r2SCAN+rVV10 run on perovskite BaZrO3 with 1 Y for Zr and 1 Ta for Zr in 8 formula units, lowest arrangement found, stress-free, space group P4/m (remark: not checked against measurements) finished: effective coordination number of Zr = 6, largest displacement of Zr from its ideal site = 0.00 Å, mean bond length of Ta = 2.001 Å, shortest bond of Ta = 1.957 Å, effective coordination number of Ta = 5.9, largest displacement of Ta from its ideal site = 0.00 Å
r2SCAN+rVV10 run on polar orthorhombic ZrO2 (Pca2₁) with N on 3.12% of anion sites, charge-compensated by vacancies on 1.56% of O sites, in-plane lattice fixed to that of the (001)-oriented polar phase under -2% biaxial strain, own lowest-energy orientation, Zr32O61N2 supercell finished: effective coordination number of Zr = 6.6, mean bond length of Zr = 2.144 Å, effective coordination number of O = 3.4, mean bond length of O = 2.142 Å, effective coordination number of N = 3.8, mean bond length of N = 2.137 Å